Hf0.5Zr0.5O2:(Lu,Nb) in the polar Pca2₁ phase, on 12.5% and 12.5% of cation sites respectively (cell and ions relaxed to zero stress, single Hf12Zr12Lu4Nb4O64 SQS cell) was studied in LDA (remark: not checked against measurements), where its mean optical dielectric constant equals 5.50.

Within r2SCAN-D4/SMD//B3LYP-D4, the aqueous cleavage of the Si-N bond of Si(NH2)3-NHSiH3 (a cluster model of silicon nitride) by acid hydrolysis with H3O⁺ (3 further explicit waters, etchant at 1 mol/L, associative path) (remark: this method missed its lab check) is found to have a Gibbs energy of the third reaction intermediate (adduct) minus the summed Gibbs energies of the individual reactants at 25 °C of -30.9 kJ mol⁻¹, a G_rel of the 4th TS (3 hydrogen transfers, 25 °C, zero at separated reactants) of -29.0 kJ mol⁻¹, a relative Gibbs energy of intermediate 4 (adduct, 25 °C, separated reactants taken as zero) of -99.9 kJ mol⁻¹, a Gibbs free energy at 25 °C of adduct intermediate Int5 referenced to the infinitely separated reactants of -63.3 kJ mol⁻¹, a Gibbs energy of the sixth transition state relative to the separated reactants (H transfer, 25 °C) of -62.1 kJ/mol and a G_rel of intermediate 6 (adduct, 25 °C, zero at isolated reactants) of -69.0 kJ mol⁻¹.

Within r2SCAN+rVV10 with HSE06 band edges, La_B in h-boron nitride in P6_3/mmc, no. 194 (each chemical potential set to the energy per atom of the pure element) (remark: not converged with the cell's size; not checked against measurements) is found to have a defect formation energy at mid-gap of 3.93 eV and a defect charge state q (E_F at midgap) of 0.00 e.

Within ωB97M-V//ωB97X-D3(BJ), the gas-phase dissociative electron attachment e⁻ + ZnMe(OCH2CF3) → ZnMe⁻ + OCH2CF3 (remark: not checked against measurements) is found to have a 0 K thermochemical threshold energy of 3.18 eV.

An O atom (bonded to 2 Ga and 2 Zn at 1.99 to 2.05 Å) in amorphous 1:3:6 indium-gallium-zinc oxide (undefected host, quenched structure no. 4) was studied in r2SCAN with semicore states (remark: such values missed their lab check; a learned potential made the glass), where its ¹⁷O quadrupolar coupling constant C_Q equals 3.58 MHz.

The reaction N-H* + Ru(EtCp)(dmpd) → N-Ru(dmpd)* + EtCpH (Ru(EtCp)(dmpd) = (2,4-dimethylpentadienyl)(ethylcyclopentadienyl)ruthenium) at a full inhibitor layer of acetylacetone (enol) (bound by Hacac + NH2* → C5H7O2* + NH3; 3.4 per nm²), less one molecule per cell, on a-Si3N4 with 4.3 NH2/nm² and 4.3 NH/nm² (slab cell with a surface area of 1.16 nm²) was studied in optB88-vdW//r2SCAN+rVV10 (remark: not checked against measurements; its edge-sharing tetrahedra may be unusually reactive; one patch of a glass that a learned potential made; the slab has a lower form), where its reaction energy including product desorption, relative to the separated reactants equals 2.03 eV.

the gas-phase ion-pair formation e⁻ + CH2(SiMe3)2 → CH2SiMe3⁻ + SiMe3⁺ + e⁻ (parent molecule: bis(trimethylsilyl)methane) was studied in r2SCAN-D4//ωB97X-D3(BJ) (remark: not checked against measurements), where its 0 K thermochemical threshold energy equals 9.22 eV.

Within r2SCAN on HSE06 geometries, Cu on Zn's site next to N on O's site in wurtzite ZnO in P63mc (charge 0, spin 1, about C1 symmetry, nucleus: Zn with 1 N at 1.96 Å and 3 O at 1.97 to 2.00 Å, 3.16 Å from the atom with the most spin) is found to have a ⁶⁷Zn electric quadrupole coupling e²qQ/h of -9.74 MHz and a N↑ − N↓ in the atom's Voronoi cell of 0.025 electrons.

An O atom (bonded to 3 Ga; 3.30 Å from the defect) at an O vacancy holding two H (charge 0; as two H on metals; the missing O was bonded to 3 Ga; nearest metals Ga at 1.6 Å, Ga at 1.8 Å, Ga at 2.7 Å, Ga at 2.8 Å and Ga at 3.4 Å) in amorphous Ga2O3 was studied in r2SCAN (remark: such values missed their lab check; a learned potential made the glass), where its ¹⁷O quadrupolar coupling constant C_Q equals 5.97 MHz and its quadrupolar asymmetry parameter η_Q equals 0.35.

Within RPBE, the jump of one host Pt atom into a neighboring Pt vacancy in Pt2Al3 in P-3m1 (4.21 Å jump with fractional vector 1, 1, 0) (remark: not checked against measurements; the jump passes through an intermediate minimum) is found to have a migration energy E_m of 2.63 eV.

Within optB88-vdW//rev-vdW-DF2, the reaction SiN(C(CH3)(NCH(CH3)2))(CH(CH3)2)* → iPr-amd* + Si* on Co(0001) (iPr-amd: N,N'-diisopropylacetamidinate) (remark: not checked against measurements) is found to have a reaction energy E_rxn, non-interacting separate adsorbates of 0.15 eV.

Within PBE0-D3(BJ)//ωB97X-D3(BJ), the gas-phase dissociative ionization e⁻ + SiF2(NMe2) → SiF2 + NMe2⁺ + 2 e⁻ (remark: not checked against measurements; a ground state's spin is unsure; the ion is taken intact, though it has a lower isomer) is found to have a 0 K thermochemical threshold energy of 10.80 eV.